* Fe2Ge (P-62m), (10-10) slab, film thickness 11.4 Å: r2SCAN meta-GGA average nearest-neighbor distance 2.443 angstrom, slab thickness between the outermost nuclei 10.21 angstrom, minimum interatomic distance 2.353 angstrom
* PdIr8 (I4/mmm), (001) slab, film thickness 7.7 Å: r2SCAN meta-GGA average nearest-neighbor distance 2.638 angstrom, slab thickness between the outermost nuclei 5.862 angstrom, minimum interatomic distance 2.624 angstrom